Li₂HgHfF₈ (I-4, tetragonal)
functional: HSE06
computed band gap: 6.1 eV

Sc₃GaO (P6₃/mmc, hexagonal)
functional: r²SCAN
absorption of a small sphere in water (400 to 700 nm): 18 μm²/μm³
absorption of a small sphere in water (700 to 1350 nm): 6.4 μm²/μm³

RbScHBP₂O₉ (P-1, triclinic)
functional: r²SCAN
nearest neighbours (H–O): 0.97 Å
nearest neighbours (B–O): 1.45 Å
nearest neighbours (P–O): 1.51 Å
nearest neighbours (Sc–O): 2.06 Å
nearest neighbours (Rb–O): 2.89 Å

B2 thorium monoselenide
functional: r²SCAN
interband ε2 (0.5 eV): 30
interband ε2 (0.75 eV): 23
interband ε2 (1 eV): 20
interband ε2 (1.25 eV): 25
interband ε2 (1.5 eV): 18
interband ε2 (2 eV): 9.5

U₂Re₃Si₅ (P4/mnc, tetragonal)
functional: r²SCAN
states at the Fermi level per eV per atom of its element (U 6d): 0.31
states at the Fermi level per eV per atom of its element (U 5f): 1.52
states at the Fermi level per eV per atom of its element (Re 5d): 0.62
states at the Fermi level per eV per atom of its element (Si 3p): 0.10

Sc₂Pt (P-62m, hexagonal)
functional: r²SCAN
permittivity at 633 nm (ε1): -0.79
permittivity at 633 nm (ε2): 13

Ba₂BiFeSe₅ (Pnma, orthorhombic)
functional: r2SCAN+rVV10
hole mass (along a): 6.8 m_e
hole mass (along b): 12 m_e
hole mass (along c): 15 m_e

Mn2Ru4GaGe (R-3m)
functional: r²SCAN
largest spin moment within a sphere: 3.19 μB

Ti₅Ge₄ (P4₁2₁2, tetragonal)
functional: r²SCAN
resistivity times mean free path along worst axis: 45.4 ×10⁻¹⁶ Ω m²

ZrPd₇As₂ (I4/mmm, tetragonal)
functional: r²SCAN
formation energy: -0.6 eV/atom

HfZrCoIr (F-43m, cubic)
functional: r²SCAN
mean Bader basin volume (Hf): 13.4 Å³
mean Bader basin volume (Zr): 13.1 Å³
mean Bader basin volume (Co): 16.1 Å³
mean Bader basin volume (Ir): 25.7 Å³

C₉H₁₀N₄O₃ (P-1, triclinic)
functional: r2SCAN+SOC
valence spin splitting: 0.00 meV
valence spin splitting coefficient α: 0.00 eV Å
conduction spin splitting: 0.00 meV
conduction spin splitting coefficient α: 0.00 eV Å

CsTlPuO4 (Imma)
functional: r²SCAN
volume: 21 Å³/atom

Mg8Pt2Ge (Immm)
functional: r²SCAN
colour CIELAB (L*): 80
colour CIELAB (a*): 0.00
colour CIELAB (b*): -2
colour CIELAB (C*): 2

NiTeSe (Cm, monoclinic)
functional: r2SCAN+rVV10
mean Bader basin volume (Ni): 11.3 Å³
mean Bader basin volume (Te): 28.2 Å³
mean Bader basin volume (Se): 23.6 Å³

Pd₈AgBi₂ (Immm, orthorhombic)
functional: r²SCAN
elastic constant (C44): 57.2 GPa
elastic constant (C55): 47.5 GPa
elastic constant (C66): 47.2 GPa